First-principles data

r²SCAN run on Mg4CoSn (Immm, #71) finished: DOS at the Fermi level (SOC included) = 0.20 per eV per atom
r²SCAN run on CaSn2 (Cmmm, #65) finished: DOS at the Fermi level (SOC included) = 0.36 per eV per atom
r²SCAN run on plutonium tetraboride (P4/mbm, #127) finished: DOS at the Fermi level (SOC included) = 0.35 per eV per atom
r²SCAN+rVV10 run on La4SnBiN (Cmcm, #63) finished: DOS at the Fermi level (SOC included) = 0.49 per eV per atom